Simulation summary

crystal & case & method & remark & Hirshfeld moment of In [μB] & net spin moment [μB] \\
\hline
1T-HfS2 monolayer, free-standing, with one top-side S point vacancy and one In atom & where it lands from above & r2SCAN+rVV10 & the spin state depends on the k-mesh & 0.01 & 1 \\
one In atom adsorbed on freestanding graphene with an SW defect & where it lands & r2SCAN+rVV10 & the atom heals the defect; the spin state depends on the k-mesh & 0.08 & 0 \\
one In atom on a perfect InSe monolayer without a substrate & where it lands & r2SCAN+rVV10 & the spin state depends on the k-mesh & 0.04 & 1 \\
one In atom on a free-standing octahedral (1T) HfSe2 monolayer missing one Se atom from the upper face and a nearest Se atom from the lower face & at the transition state for passing through & r2SCAN+rVV10 & the spin state depends on the k-mesh & 0.28 & 1 \\
one In atom on a free-standing octahedral (1T) ZrS2 monolayer missing one S atom from the upper face and a nearest S atom from the lower face & where it lands & r2SCAN+rVV10 & the spin state depends on the k-mesh & 0.14 & 3 \\
one In atom on a perfect, vacancy-free 1T-SnS2 ML sheet (freestanding) & at its deepest site & r2SCAN+rVV10 & the spin state depends on the k-mesh & 0.01 & 1 \\